compound, symmetry, case, method, result
WMoSSe3, Pmn21, "V substituting for Mo, 1 in 4", rVV10, lattice constant a 3.325 Å; lattice constant b 5.750 Å; lattice constant c 12.88 Å; mean distance from the doped site to its 6 nearest neighbours 2.499 Å; change in volume per atom -0.662 %
Na2ScCPO7, P21/m, "As substituting for P, 1 in 4", GGA-PBE, lattice constant a 5.420 Å; lattice constant b 6.796 Å; lattice constant c 9.183 Å; mean distance from the doped site to its 4 nearest neighbours 1.724 Å; change in volume per atom 1.773 %